Calculations on single Ti atom on free-standing monolayer 1H-WS2 with a V_WS3 vacancy complex (one W and three neighbouring S, cut from the upper face) with RPBE on r²SCAN+rVV10 geometries (remark: not checked against measurements; leaving the opening costs more; this method shows no barrier at that structure) yield an E_b(top→bottom) through the sheet, referenced to the landing site of -0.03 eV. Calculations on the gas-phase reaction Sb(NEt2)3 → Sb(NEt2)2 + NEt2 with r²SCAN-D4//PBE0-D3(BJ) (remark: not checked against measurements) yield a bond strength as the dissociation enthalpy at T = 298 K of 200.1 kJ/mol. With r2SCAN meta-GGA, we obtain for an In atom (bonded to 6 O; to 5 O without the defect; 3.16 Å from the defect) at an O vacancy (charge +2; the missing O was bonded to 1 In and 2 Ga; nearest metals Ga at 2.0 Å, In at 2.4 Å, Ga at 2.6 Å, Zn at 2.6 Å and In at 3.2 Å) in amorphous phase of In-Ga-Zn-O with 1:2:1 cation stoichiometry (remark: not checked against measurements; a learned potential made the glass; includes a lasting rearrangement of the glass; without the cell's charged background, about 0.2 eV higher per unit of positive charge; with the core hole its sign may differ) an initial-state ΔBE(In 1s) vs. the In mean in the defect-free film of 0.58 eV and an initial-state chemical shift of the In 1s XPS binding energy from the same atom's defect-free value of 0.06 eV. With r2SCAN meta-GGA, we obtain for P_O in monoclinic ZnGaInO4 (space group P2/m) (with its cations ordered, on the O site with 3 In + 1 Zn neighbours at a mean 2.12 Å, net spin 1 μB at charge +6 and 0 μB at charge +5) (remark: it has rearranged away from the named sites; one charge is never the lowest (negative U); an unsure charge correction; one charge would lose its carrier to a band; this method missed its lab check) a charge-state transition level (+6/+5) referenced to the VBM of -0.56 eV and a charge-state transition level (+6/+5) under the CBM of 2.35 eV. With r²SCAN-D4//ωB97X-D3(BJ), we obtain for the gas-phase dissociative ionization e⁻ + SiMeBr3 → SiBr3⁺ + CH3 + 2 e⁻ (remark: not checked against measurements) a reaction threshold energy from thermochemistry at 0 K of 11.20 eV. With DFT (PBEsol), we obtain for interstitial Na in 4H-SiC (space group P63mc) (4H polytype, charge +1) (remark: from a small supercell, whose images affect the defect strongly) a radial distance R of the 3 nearest C atoms from Na of 2.08 Å, a Na–C stretching force constant for the 3 nearest C neighbors of 7.9 eV/Å², a radial distance R of the 3 nearest Si atoms from Na of 2.19 Å, a Na–Si stretching force constant for the 3 nearest Si neighbors of 10.0 eV/Å², a d(Na–C) for the 4th–6th nearest C atoms of 2.37 Å and a bond-stretching force constant k between Na and its 4th through 6th closest C atoms of 1.8 eV/Å². With r²SCAN+rVV10, we obtain for the band of the O-H stretch of hydrogen-bonded OH bonded to two Hf (3 modes per cell) at the reacting site before the step O-H* + HfI4 → O-HfI3* + HI on hydroxylated monoclinic HfO2(-111), with 2.3 terminal OH and 2.3 bridging OH per nm² (1.3 nm² cell) (remark: such values missed their lab check in r2SCAN+rVV10) a harmonic vibrational frequency of the band's lowest mode of 3109 cm^-1 and a ν̃_harm of the band's highest-wavenumber component of 3114 cm^-1. With r2SCAN meta-GGA, we obtain for a silicon monovacancy near the interface of Si4O5N2 with the (001) face of silicon (1.8 Å into the Si from interface 2, at a site bonded to 4 Si) (remark: one site in one model; one charge is only metastable; includes a wider rearrangement of the stack; the same calculation in HSE06 missed its lab check) a thermodynamic charge-state transition energy (+2/0) from the top of the silicon valence band of -0.31 eV. Calculations on the gas-phase reaction Ti(NH2)2(NMe2)2 → Ti(NH2)2(NMe2) + NMe2 with CCSD(T)//PBE0-D3(BJ) (remark: not checked against measurements) yield a bond strength as the dissociation enthalpy at T = 298 K of 336.4 kJ/mol. Calculations on substitutional S at a site 3.7 Å below the Rh(100) surface with rev-vdW-DF2 (remark: this method missed its lab check on pure metals) yield an incorporation energy of S in place of Rh (vs. gaseous H2S less H2 for S, crystalline Rh for the removed atom) of 1.09 eV. With r²SCAN molecular dynamics, we obtain for one impact of a neutral 14.3 eV Xe atom on bare Pt(111) surface (incident at 45° from the normal, on a line that passes 1.37 Å from Pt at the top and 0.74 Å from Pt at the top, slab at 0 K) (remark: one trajectory, not a mean) a maximum penetration depth of Xe below the topmost surface atom (negative if above it) of -1.80 Å, a minimum projectile–Pt distance along the trajectory of 2.02 Å and a largest kinetic energy acquired by a recoiling Pt atom of the target of 3.64 eV. Calculations on the surface reaction chain-C6(ads) → CCCC(ads) + C2(ads) on the (110) surface of IrAl terminated by Al and Ir (chain-C6: a chain of bare carbon atoms) with harmonic transition-state theory on RPBE//rev-vdW-DF2 yield a log10 of the forward rate constant in s⁻¹ at 200 °C of -2.6, a log10 of the forward rate constant in s⁻¹ at 300 °C of 0.0, a log10 of the forward rate constant in s⁻¹ at 400 °C of 1.8 and a log10(k_rev/s⁻¹) at 300 °C, per site at unit coverages of 0.6. Calculations on Li on Be's site in wurtzite BeO (space group P63mc) (charge -1) with r2SCAN meta-GGA yield a smallest eigenvalue of the on-site force-constant matrix of Li of 9.4 eV/Å², an intermediate principal on-site spring constant k_mid of lithium of 10.9 eV/Å² and an on-site force constant of Li along the stiffest direction of 10.9 eV/Å². With B2GP-PLYP-D3(BJ)//ωB97X-D3(BJ), we obtain for ion-pair production in the gas phase (e + CrO2(OH) → CrO2⁺ + OH⁻ + e) (remark: not checked against measurements; the double hybrid and the other functionals disagree; spin-contaminated) a reaction threshold energy from thermochemistry at 0 K of 9.63 eV. With LAK on r²SCAN geometries, we obtain for an O atom (bonded to 2 Ga and 1 Zn; 2.83 Å from the defect) at an O vacancy holding one H (charge -1; as H on metal; the missing O was bonded to 3 Ga; nearest metals Ga at 1.6 Å, Ga at 1.8 Å, Ga at 2.1 Å, Ga at 3.4 Å and Ga at 3.6 Å) in amorphous phase of In-Ga-Zn-O with 1:3:2 cation stoichiometry (remark: such values missed their lab check; a learned potential made the glass; metals trap two of the electrons, and in HSE06 such forms are almost never as stable as charge +1) a nuclear quadrupole coupling constant C_Q of ¹⁷O of 4.38 MHz. With r2SCAN meta-GGA, we obtain for Cu_Ni in cubic AlNi (space group Pm-3m) a q_Bader(Cu) of -1.45 e, a magnetic moment on the Cu atom of 0.0 Bohr magnetons, a relaxation volume ΔV_rel of 2.0 Å^3, a nearest Cu–Al separation of 2.51 Å and a nearest Cu–Ni separation of 2.86 Å. With PBE0-D3(BJ), we obtain for gaseous ZrCp2(OMe)2 a r_min(Zr–C), centre to ligand of 2.542 Å, a r_max(Zr–C), central atom to ligand of 2.568 Å, a R(Zr-O), central atom-ligand of 1.948 Å, an IAO atomic charge at the Zr centre of 1.45 e and an atoms-in-molecules (AIM) charge of the central Zr atom of 2.37 e. With rev-vdW-DF2//r²SCAN+rVV10, we obtain for the removal of one surface atom as Ru(g) on clean Ru(0001) surface after uptake of 7.9 Cl atoms/nm² (0.76 nm² cell) (remark: not checked against measurements; an upper bound) an energy of removal at the most favourable site found, using surface ligands where any are needed of 8.22 eV. Calculations on the reaction Si (adatom) + Al (top layer) → Si (top layer) + Al (adatom) (an adatom's exchange into the top layer) on AlAs(110) surface without adsorbates (1.36 nm² cell) with rev-vdW-DF2//r²SCAN+rVV10 (remark: not checked against measurements) yield an energy change of the reaction of -0.12 eV. Calculations on gaseous SnMe3(OPh) (name: trimethyl(phenoxo)tin) with ωB97M-V//ωB97X-D3(BJ) yield a positive-ion energy change on relaxing from the neutral's geometry of -0.43 eV. With r2SCAN meta-GGA, we obtain for aluminum substituted for nickel at the (110) twin boundary in MnP-structured NiSi (2.94 solute atoms per nm²) (remark: the solute changed the boundary's structure) a nearest-neighbour Al–Si spacing (minimum) of 2.48 Å, a nearest-neighbour Al–Ni spacing (minimum) of 2.51 Å, a net Bader charge of the Al solute atom of 2.06 e and a solute-induced expansion normal to the boundary (relative to the clean boundary) of 0.15 Å. With CCSD(T)//ωB97X-D3(BJ), we obtain for the gas-phase dissociative ionization e⁻ + FSO3H → HOSFO + O⁺ + 2 e⁻ (parent molecule: fluorosulfonic acid) (remark: not checked against measurements) a reaction threshold energy from thermochemistry at 0 K of 17.83 eV. Calculations on the (211) facet of tetragonal TiAl3 (space group I4/mmm) (outer planes as cut: Al/Ti/Al/Al at depths of 0.0/0.4/0.8/1.3 Å, axes: 3.8 × 3.8 × 8.6 Å) with rev-vdW-DF2 (remark: not checked against measurements) yield a work function φ of 4.1 eV. With r²SCAN+rVV10, we obtain for SOCl2 adsorbate on a bare silicon (100) substrate, p(2×2) buckled-dimer surface (coverage 0.85 per nm², intact) (remark: at best metastable, as a reacted form is lower in r2SCAN+rVV10; a bond of the surface opens) a substrate deformation energy E_def,sub of 1.79 eV, an adsorbate deformation energy of 2.58 eV, an interaction energy between the deformed adsorbate and the deformed surface of -7.00 eV, an E_c^nl contribution to E_ads of -0.34 eV, a ZPE change on adsorption of 0.00 eV and a maximum adsorbate vibrational wavenumber (harmonic approximation) of 792 cm^-1. With rev-vdW-DF2, we obtain for the reaction SiClF* → SiCl* + F* on Si-terminated MnP-type RhSi(011) (axes b < a < c) (remark: this method missed its lab check) an activation energy from the adsorbed reactant of 0.45 eV. Calculations on AlN with 8.33% cation-site Lu doping in the layered-hexagonal (h-BN-type) phase, layers held planar (clamped to the wurtzite phase's (0001) plane at +3% biaxial strain, one quasi-random Al44Lu4N48 cell) with r²SCAN+rVV10 yield an ECN of Al of 4.1, a mean bond length around Al of 1.903 Å, an ECN of Lu of 4.7, a mean bond length around Lu of 2.134 Å, an ECN of N of 4.0 and a mean bond length around N of 1.913 Å. Calculations on gaseous Hf(NH2)3(NMe2) (name: triamido(dimethylamido)hafnium) with binary-encounter-Bethe (BEB) theory on Hartree-Fock orbitals with an ωB97M-V threshold (remark: not checked against measurements; Hartree-Fock's electronic state may differ from DFT's) yield a peak total electron-impact ionisation cross-section of 19.9 Å² and an electron energy at which the ionization cross section peaks of 76 eV. Calculations on Mo(CO)6 adsorbed on a full inhibitor layer of 1,2,4-triazole (bound by triazole + OH* → C2H2N3* + H2O; 2.7 per nm²), less one molecule per cell, on a-Al2O3 slab with 7.2 surface OH per nm² (1.11 nm² cell, gas at 10 Pa) with transition-state theory on optB88-vdW//r²SCAN+rVV10 (remark: not checked against measurements; one patch of a glass that a learned potential made; the slab has a lower form; with estimated vibrations) yield a log10 of the fractional coverage of physisorbed or chemisorbed intact molecules in equilibrium with the gas at 250 °C, not counting reactions of -6.1. Calculations on the etch step (*N)2(*NH)TiF + H2O(g) → (*N)2TiF(OH)···*NH2 (H2O adding across the Ti-N back bond (to *NH); Ti in place of the reacting Si atom) on β-Si3N4(0001) with 6.0 NH2 and 6.0 NH per nm² (1.50 nm² cell) with HSE06-D3(BJ)//r²SCAN+rVV10 with a CCSD(T) cluster correction (remark: not checked against measurements) yield an energy change on adsorption of the intact reactant (negative if bound) of -0.52 eV and a product energy minus the sum of the isolated reactant energies of -0.39 eV. With HSE06 on r²SCAN geometries, we obtain for a Ga atom (bonded to 5 O; to 4 O without the defect; 2.32 Å from the defect) at interstitial H (charge +1; as a hydroxyl; nearest metals Ga at 2.3 Å, Ga at 2.3 Å, Ga at 2.8 Å, Ga at 2.8 Å and Ga at 3.2 Å) in Ga2O3 (amorphous) (remark: such values missed their lab check; a learned potential made the glass) a NQCC C_Q for Ga-71 of -23.0 MHz. Calculations on the first intermediate in the aqueous cleavage of the Si-O bond of Si(OH)2F-OSi(OH)3 (a cluster model of SiO2) by HF with H3O⁺ (3 further explicit waters, etchant at 1 mol/L, its parts already together, associative path; at this point: adduct) with B3LYP-D4/C-PCM yield a Si–O_LG distance (LG: leaving group) of 1.660 Å. Calculations on an MFM capacitor at 0 V (ferroelectric: tetragonal P4mm PbTiO3 (001), both electrodes: Pt (001)) (17 cation planes thick, ending in TiO2, at -2% biaxial strain, fcc Pt strained to fit the film, abrupt single-domain model, planes counted from the interface that the polarization points away from) with r²SCAN+rVV10 (remark: not checked against measurements) yield a layer-averaged cation Bader charge (cation layer 7) of 2.27 e, a layer-averaged cation Bader charge (cation layer 8) of 1.42 e, a layer-averaged cation Bader charge (cation layer 9) of 2.27 e, a layer-averaged cation Bader charge (cation layer 10) of 1.42 e, a layer-averaged cation Bader charge (cation layer 11) of 2.27 e and a layer-averaged cation Bader charge (cation layer 12) of 1.42 e.